compound & space group & case & method & remark & result \\
\hline
amorphous InGaZnO_x (In/Ga/Zn molar ratio 2/3/1) & - & O atom (bonded to 1 In, 1 Ga and 2 Zn; 2.95 Å from the defect) at interstitial H (charge -1; as H on metal; nearest metals Ga at 1.7 Å, Zn at 1.7 Å, Ga at 2.5 Å, In at 3.5 Å and In at 3.6 Å) & r2SCAN & not checked against measurements; a learned potential made the glass; usually not the lowest form at this charge; includes a lasting rearrangement of the glass; without the cell's charged background, about 0.2 eV higher per unit of positive charge; with the core hole its sign may differ & initial-state O 1s core-level binding energy shift relative to the O average in the defect-free film 0.21 eV; defect-induced initial-state shift in the O 1s binding energy of the same atom 0.02 eV \\
bare β-Ga₂O₃ (010) surface & - & surface Ga atom (bonded to 3 O, and to I of the adsorbate; 0.2 Å above the adsorbate-free surface's top heavy atom) beside reacted SiH2I2 (split into SiH2 (on O) and 2 × I (on Ga)), coverage 0.73 × 10¹⁴ cm⁻² & r2SCAN+rVV10 & the surface is metastable, as it has a lower form; other products may be lower & minimum Ga–O bond length 1.77 Å; d_max(Ga–O) 1.98 Å; Ga–I bond length to the adsorbate 2.54 Å \\
monoclinic HfO2 & P21/c & W on Hf's site next to a vacancy of Hf, charge -1, spin 1/2, about C1 symmetry, nucleus: W with 7 O at 1.75 to 2.30 Å, part of the defect, 3.67 Å from the atom with the most spin & HSE06 & transition-metal guests' couplings missed their lab check; this charge is never the stable one; the isotropic part lacks core polarization; in a test radical the isotropic part was over 25% off the all-electron value & ¹⁸³W anisotropic HFCC (A∥ − A_iso)/2 -0.08 MHz \\
zinc-blende GaAs & F-43m & Te on As's site next to a vacancy of Ga, charge -1, spin 1/2, about Cs symmetry, nucleus: Te with 3 Ga at 2.63 to 2.65 Å, part of the defect, 3.71 Å from the atom with the most spin & HSE06 & sensitive to the k-mesh & spin-up minus spin-down electron count in the atom's Voronoi cell 0.010 electrons; p contribution to the site's PAW-sphere spin magnetisation 0.006 electrons; d-orbital spin population in the atom's PAW sphere 0.002 electrons \\
Langmuir–Hinshelwood step cyclo[C(CH₃)(O)CHCHCHCH](a) + O(a) → cyclo[C(CH₃)(O)CHCCHCH](a) + OH(a) over Rh(100) & - & - & rev-vdW-DF2 & not checked against measurements & Δ_rE for separately adsorbed species 0.42 eV \\
TaN & P-6m2 & S trapped at a vacancy of N & r2SCAN+rVV10 on rescaled r2SCAN geometries & not checked against measurements; the small cell strains the interstitial, raising its energy & log10 of the vacancy concentration per host atom required to trap 50% of the S at 100 °C -122.3; log10 of the vacancy concentration per host atom required to trap 50% of the S at 400 °C -67.6; log10 of the vacancy concentration per host atom required to trap 50% of the S at 800 °C -42.2 \\
Ag & Fm-3m & Al migration by the vacancy mechanism, on Ag's site, paired with a vacancy of Ag & r2SCAN & this method missed its lab check on differences between solutes & activation energy of diffusion with equilibrium vacancies 1.31 eV; extrinsic diffusion activation energy (fixed vacancy concentration) 0.47 eV \\
monoclinic ZrO₂ (001) surface without adsorbates & - & etch step *ZrBr + HBr(g) → *ZrBr-Br + H (on 1 O), where Br is shared with Zr (HBr splitting its H-Br bond; once the site has reacted with 1 HBr), simulation cell of 1.07 nm² & r2SCAN+rVV10 & the surface is metastable, as it has a lower form; charges from the smooth valence density & net charge of the gas-derived atoms from Bader analysis of the adsorbed product state 0.03 e \\